At the HISS level, the (0001) surface of NiGeO3 (space group R-3) (9.1 Å film) shows a VBM depth below vacuum of 7.08 eV.

At the SevenNet-l3i5 (machine-learned potential) level, Mn3Ga2Al2 (space group C2/m) shows a B_0 of 102 GPa.

According to HSE06 hybrid DFT, a neutral Ca vacancy (3-fold site) in SrCa2Cu2 (space group Cc) (30-atom cell, from the pure elements) (remark: doubtful: it includes the strain energy of another functional's geometry) has an E_form of 1.22 eV.

At the HSE06 hybrid DFT level, KBiSSe (space group R3m) shows an electron band mass of 0.23 m₀.

At the r2SCAN+rVV10 level, the (001) facet of Hf3N4 (space group C2/m) (16.2 Å film) shows an E_vac − E_CBM of 4.10 eV.

According to r2SCAN meta-GGA, Mn substituting for Cu in IrCuAl6 (space group P4/mmm) (1 in 4) has a DOS within ~0.4 eV of E_F of 0.367 states/eV per atom, a spin polarisation of the electronic states near the Fermi level of 3.40 % and a largest atomic spin magnetic moment of 3.118 Bohr magnetons.

According to HSE06 hybrid DFT, the point defect Ti_Zr (site 1 of 3) in Zr10Si7 (space group P-31m) (1 in 30) has a DOS within ~0.4 eV of E_F of 0.447 states/eV per atom.

According to r2SCAN meta-GGA, the (110) facet of CrB-type YGe (3.9 Å film) has a calculated bandgap of 0.00 eV. As measured, bulk YGe (Cmcm) has a band gap of 0 eV (metallic, no gap).

According to r2SCAN+D3(BJ), the point defect Si_As (site 1 of 4) in anorpiment (As2S3) (1 in 16) has a calculated widest DOS gap near the Fermi level E_F of 1.167 eV and a calculated gap between the highest occupied and lowest unoccupied levels of 1.167 eV. Experiment gives undoped As2S3 (orpiment, P21/c) a band gap of 2.6 eV (approximate).

At the HISS level, K2RbI3 (space group P-3m1) shows a calculated widest DOS gap near the Fermi level E_F of 5.274 eV and a calculated gap between the highest occupied and lowest unoccupied levels of 5.274 eV.

According to DFT (PBEsol), Mg2MoWN4 (space group C2/m) has a cell volume per atom of 9.6 Å^3/atom.

According to r2SCAN meta-GGA, BaPd2Al3 (space group Cmcm) has a DOS within ~0.4 eV of E_F of 0.425 states/eV per atom.